First-principles data

[rMS-RPBEl] Zn2HfGeO6 (R3, No. 146): electron effective mass = 0.31 electron masses
[r²SCAN] CsGaBiH (P3m1, No. 156), neutral H interstitial, 36-atom cell: calculated gap between filled and empty levels = 0.000 eV
[optPBE-vdW] Ca2RhPdN (P4/mmm), neutral Ca-on-Pd antisite, 40-atom cell, from the pure elements (remark: doubtful: it includes the strain energy of another functional's geometry): formation energy = 1.01 eV
[r²SCAN] SrAgZn2In (Imm2), (010) surface, 8.7 Å film: work function = 3.41 eV
[HSE] Sr2Rh3Sb4 (Fmmm, No. 69): density of states within about 0.2 eV of the Fermi level = 0.502 states/eV per atom
[r²SCAN] ZrNb3C2N2 (P4/mmm, No. 123), (110) slab, 4.5 Å film: surface energy = 1.52 J/m²
[PBEsol+DMFT] NbRhCoGa (F-43m, No. 216): calculated band gap = 0.00 eV
[GGA-PBEsol] V2Pd3 (I4/mmm), Ni substituting for Pd (next to 4 Pd and 8 V), 1 in 15: density of states within about 0.4 eV of the Fermi level = 0.974 states/eV per atom
[GGA-PBEsol] La3Co2Ge4 (C2/m, No. 12), As-for-Ge substitution (3-fold site), 1 in 12: substitution energy = -0.69 eV
[optB88-vdW] SrGeF6 (R-3m, No. 166) (remark: doubtful): hole mass (harmonic mean over directions) = 2.886 m_e
[PET-OMat-S (machine-learned potential)] Pt3Au2 (R-3m, No. 166), (10-11) slab, 9.7 Å film: surface energy = 1.37 J/m²
[vdW-DF3-opt1] La2AgSi, slab model of the (010) surface, about 9 Å thick (on the ordered crystal's own axes), with Au for the outermost Ag: work function = 3.13 eV